At the DFT-PBEsol level, tetragonal perovskite NaTaO3 shows an energy relative to the Fd-3m structure of -93.15 meV/atom.